| Crystal | System | Functional | Remark | Result |
|---|---|---|---|---|
| hydroxylated α-Al2O3(0001) surface with 15.3 bridging OH groups per nm² | band of the O-H stretch of hydrogen-bonded OH bonded to two Al (one mode per cell) at the reacting site after the step O-MoF5* + H2O → O-MoF4(OH)* + HF (earlier: MoF6 binds at O-H and loses F as HF), 1.4 nm² per periodic cell | rev-vdW-DF2 | not checked against measurements; the product may have lower forms | absolute IR intensity A per cell (E-field perpendicular to the surface) 94 km/mol |
| alpha-quartz silicon(IV) oxide | F_i | DD-RSH-CAM | a lower state may be missing; the guest may have taken a host atom's site; this method missed its lab check | highest thermodynamically stable charge state 1 e |